Computed values

Task: estimate the r2SCAN+rVV10 result for a (110)-oriented monoclinic PbAs2Te4 surface in C2/c.
Answer: surface formation energy 0.31 J/m2

Task: estimate the r2SCAN result for the (01-12) surface plane of rhombohedral CsTa3O8 (cesium tantalum oxide) in R-3m (remark: perhaps lowered by a distortion).
Answer: surface formation energy 1.12 J/m2

Q: What does r2SCAN+rVV10 give for the (110) surface of Au2SbAsTe2 in Cc?
A: The surface formation energy is 0.40 J/m2.

Task: estimate the r2SCAN result for the (001) surface plane of tetragonal Zn5Be3Te8 (zinc beryllium telluride) in P-4.
Answer: surface formation energy 0.53 J/m2